First-principles data

formula, system, method, remark, number of free electrons per dopant
"Zn2SnO4 (P4122) with substitutional W_Sn on 6.25% of Sn sites, 7.7×10²⁰ /cm³", "periodic array of neutral dopants, at the undoped r2SCAN lattice, no spin-orbit coupling", r2SCAN, "not checked against measurements; one dopant per cell can't show mixed charge states; dopant states pin the Fermi level, so the carrier count is an estimate", 0.90
wurtzite CdS (P63mc) with Cl on 6.25% of the S sites (1.2×10²¹ cm⁻³), "periodic array of neutral dopants, at the undoped r2SCAN+rVV10 lattice, no spin-orbit coupling", TASK on r2SCAN geometries, not checked against measurements, 1